Computed values

With r2SCAN ΔSCF on r2SCAN+rVV10 geometries, we obtain for a Cl atom (in Cl4Ta; bonded to Ta, and to Hf of the surface) of the adsorbed product of the step O-H* + TaCl5 → O-TaCl4* + HCl on hydroxyl-covered monoclinic HfO2(001) with a bridging OH density of 7.6 × 10¹⁴ cm⁻² (surface concentration Γ = 0.95 nm⁻²) (remark: not checked against measurements; the product may have lower forms) a Cl 2p3/2 CLS relative to gas-phase TaCl5 (Cl bonded to Ta, averaged over 5 atoms) of -2.08 eV, an initial-state contribution to the Cl 2p3/2 core-level shift relative to Cl bonded to Ta in gaseous TaCl5, a mean over 5 such atoms of -1.04 eV and a final-state (screening) contribution to the Cl 2p3/2 binding-energy shift relative to Cl bonded to Ta in gaseous TaCl5, averaged over 5 such atoms of -1.04 eV.
With RPBE ΔSCF on r2SCAN+rVV10 geometries, we obtain for a Cl atom (in BCl2; bonded to B) of the adsorbed product of the step BCl3 → BCl2* + Cl* on adsorbate-free Ta (110) facet (surface concentration Γ = 0.81 nm⁻²) (remark: not checked against measurements; the product may have lower forms) a Cl 2p3/2 BE shift (after adding the work function of the surface without adsorbates, reference: Cl attached to B in BCl3 vapor) of -3.01 eV.
Calculations on a Cl atom (bonded to Mo, and to Si of the surface) of intact adsorbed MoO2Cl2 on unpassivated silicon (100) in the p(2×2) tilted-dimer structure (surface concentration Γ = 0.85 nm⁻²) with r2SCAN ΔSCF on r2SCAN+rVV10 geometries (remark: not checked against measurements; at best metastable, as a reacted form is lower) yield a ΔBE(Cl 2p3/2) vs. Cl bonded to Mo in MoO2Cl2(g) of -1.75 eV, an initial-state component of the Cl 2p3/2 binding energy shift with respect to Cl bound to Mo in gaseous MoO2Cl2 of 0.53 eV and a final-state term of ΔBE(Cl 2p3/2) vs. gas-phase MoO2Cl2 (reference Cl bonded to Mo) of -2.28 eV.
Calculations on a Cl atom (bonded to Al of the surface) of reacted SiMe2Cl2 (split into C2H6ClSi (on O) and Cl (on Al)) on clean (0001)-oriented α-Al2O3 surface (surface concentration Γ = 0.73 nm⁻²) with PBEsol ΔSCF on r2SCAN+rVV10 geometries (remark: not checked against measurements; other products may be lower) yield a core-level Cl 2p3/2 binding-energy shift (relative to Cl bonded to Si in gaseous SiMe2Cl2) of -2.69 eV.
Calculations on a Cl atom (in Cl5Si2; bonded to Si; one of 5 alike) of the adsorbed product of the step O-H* + Si2Cl6 → O-Si(SiCl3)Cl2* + HCl (SiCl3 = trichlorosilyl) on α-quartz SiO2(0001) with a geminal silanol density of 9.7 nm⁻² (surface concentration Γ = 0.70 nm⁻²) with PBEsol ΔSCF on r2SCAN+rVV10 geometries (remark: not checked against measurements; the product may have lower forms) yield a ΔBE(Cl 2p3/2) vs. Cl bonded to Si in Si2Cl6(g) of -0.53 eV.